* rhombohedral Pd2Ni2Zn3 (10-11) surface in R-3m, 10.5 Å thick film: r2SCAN meta-GGA surface energy 1.59 J/m²
* hexagonal Sc3NiGa3Ge2 (10-10) surface in P-62m, 5.7 Å thick film: r2SCAN meta-GGA surface energy 1.13 J/m²
* orthorhombic Fe4Co4PtNi (010) surface in Amm2, 3.6 Å thick film: BLYP (remark: doubtful: it includes the strain energy of another functional's geometry) surface energy 1.97 J/m²
* rhombohedral Mn3Co3Si2 (11-20) surface in R3m, 5.9 Å thick film: HSE06 hybrid DFT (remark: doubtful: it includes the strain energy of another functional's geometry) surface energy 1.67 J/m²
* TiCuGeSi in P4/nmm, (100) surface, 9.0 Å film: DFT (PBEsol) surface energy 2.07 J/m²
* tetragonal Sr2HfSnO6 (100) surface in I4/m, 8.5 Å thick film: r2SCAN meta-GGA surface energy 1.43 J/m²
* FrKCl2 in R-3m, (11-20) surface, 11.7 Å film: HSE06 hybrid DFT surface energy 0.19 J/m²
* cubic MgZrPdZn (110) surface in F-43m, 9.2 Å thick film: r2SCAN+SOC surface energy 1.51 J/m²
* HoRu2Ge2 in I4/mmm, (100) surface, 4.2 Å film: DFT (PBEsol) surface energy 1.90 J/m²
* L12 AgCu3 (111) surface, 6.4 Å thick film: HSE06 hybrid DFT (remark: doubtful: it includes the strain energy of another functional's geometry) surface energy 1.12 J/m²
* tetragonal MnFe2PtNi2 (110) surface in P4mm, 7.4 Å thick film: r2SCAN meta-GGA (remark: not the ground state; doubtful: it includes the strain energy of another functional's geometry) surface energy 2.07 J/m²
* MgYRh4Sb2 in R-3m, (11-20) surface, 8.9 Å film: DFT (PBEsol) surface energy 1.19 J/m²
* hexagonal CrRh3 (11-20) surface in P-6m2, 5.3 Å thick film: MACE-MPA-0 (machine-learned potential) surface energy 2.43 J/m²
* orthorhombic Fe11Si (010) surface in Cmmm, 5.9 Å thick film: DFT (PBEsol) surface energy 3.07 J/m²
* CsRbCaCl4 in I4mm, (100) surface, 13.3 Å film: DFT (PBEsol) surface energy 0.17 J/m²
* tetragonal SrHN (110) surface in I4mm, 10.6 Å thick film: optB88-vdW surface energy 0.37 J/m²
* SrCaSi4 in I-4m2, (100) surface, 6.5 Å film: r2SCAN meta-GGA surface energy 0.88 J/m²
* orthorhombic Pb2CdSSe2 (100) surface in Imm2, 10.3 Å thick film: DFT-LDA (remark: doubtful: it includes the strain energy of another functional's geometry) surface energy 0.68 J/m²
* NaO in Immm, (010) surface, 19.4 Å film: r2SCAN+rVV10 surface energy 0.67 J/m²
* orthorhombic Mn3B4 (100) surface in Immm, 4.4 Å thick film: SevenNet-l3i5 (machine-learned potential) surface energy 2.67 J/m²
* tetragonal ZrRhAg2 (100) surface in I4/mmm, 7.6 Å thick film: SG4 surface energy 1.94 J/m²
* monoclinic Mg2Sc2MnS6 (110) surface in C2/m, 10.4 Å thick film: PET-OMat-S (machine-learned potential) surface energy 0.64 J/m²
* monoclinic IrCu (100) surface in C2/m, 10.7 Å thick film: PET-OMAD-S (machine-learned potential) surface energy 1.92 J/m²
* tetragonal Ca2LaY (110) surface in P4mm, 7.9 Å thick film: r2SCAN meta-GGA surface energy 0.66 J/m²